With r²SCAN, we obtain for SnZnCu (F-43m) a plasma frequency of 8.35 eV, an rms electron group velocity at E$_F$ of 12.7 ×10⁵ m/s and an electrical resistivity times electron MFP of 9.17 ×10⁻¹⁶ Ω m².
Calculations on Mo$_2$Y$_3$N$_6$ (I4/mmm) with r²SCAN yield a plasma frequency of 3.88 eV, an rms electron group velocity at E$_F$ of 4.76 ×10⁵ m/s, an electrical resistivity times electron MFP of 17.2 ×10⁻¹⁶ Ω m², a smallest intraband plasma frequency of 1.48 eV, a maximum plasma energy ħω_p of 4.64 eV and a ρ$_{0λ}$ along the best axis of 12.2 ×10⁻¹⁶ Ω m².
Calculations on BiRh$_4$Mg$_3$ (R-3m) with r²SCAN yield a plasma frequency of 4.01 eV, an rms electron group velocity at E$_F$ of 6.21 ×10⁵ m/s, an electrical resistivity times electron MFP of 22.1 ×10⁻¹⁶ Ω m², a smallest intraband plasma frequency of 3.93 eV, a maximum plasma energy ħω_p of 4.17 eV and a ρ$_{0λ}$ along the best axis of 21.2 ×10⁻¹⁶ Ω m².
With r²SCAN, we obtain for Zr3NbAl8 (R3m) a plasma frequency of 3.15 eV, an rms electron group velocity at E$_F$ of 3.98 ×10⁵ m/s, an electrical resistivity times electron MFP of 21.5 ×10⁻¹⁶ Ω m², a smallest intraband plasma frequency of 3.08 eV, a maximum plasma energy ħω_p of 3.29 eV and a ρ$_{0λ}$ along the best axis of 20.5 ×10⁻¹⁶ Ω m².